DFT results

HSE06 gives CuMnCl5 (C2/c) a calculated energy band gap of 0.91 eV. HSE06 predicts that Rb(NH3)2F (C2/c) has a calculated energy band gap of 6.13 eV. GW (G₀W₀@r2SCAN) predicts that lithium strontium orthosilicate (Li2SrSiO4) (P3121) has a calculated energy band gap of 7.83 eV. HSE06 predicts that C18H16Cl2N2O2 (P-1) has a calculated energy band gap of 4.86 eV. HSE06 predicts that 6H-perovskite Ba3CaSb2O9 has a calculated energy band gap of 5.25 eV. HSE06 predicts that hydrochlorothiazide form I (C7H8ClN3O4S2) has a calculated energy band gap of 4.27 eV. HSE06 gives Cu2NiSiO5 (C2/m) a calculated energy band gap of 3.55 eV. r2SCAN+U gives Li4FeGeO6 (C2) a calculated energy band gap of 0.51 eV. HSE06 gives Rb2TeI2Br4 (I4/mmm) a calculated energy band gap of 1.92 eV. r2SCAN+U gives LiCuMnCl4 (Imma) a calculated energy band gap of 2.43 eV. HSE06 gives Sc2NiAs2 (P63/mmc) a calculated energy band gap of 0.00 eV. r2SCAN+rVV10 gives MnMo2Se4S2 (Cc) a calculated energy band gap of 0.32 eV.